Simulation summary

Crystal & Space group & Method & Result \\
\hline
HgCd3Se2Te2 & Amm2 & PET-MAD-S 1.6 (machine-learned potential) & shear modulus (Hill average) 12.99 GPa; Young's modulus (Hill average) 35.33 GPa; Poisson's ratio (Hill average) 0.360; longitudinal speed of sound in a polycrystal 3.109 km/s; transverse speed of sound in a polycrystal 1.455 km/s; elastic Debye temperature 153.3 K \\
Cd$_4$SSe$_2$Te & R3m & PET-OMat-S (machine-learned potential) & elastic constant C44 13.40 GPa; Poisson's ratio (Hill average) 0.341; longitudinal speed of sound in a polycrystal 3.490 km/s; transverse speed of sound in a polycrystal 1.716 km/s; elastic Debye temperature 183.7 K \\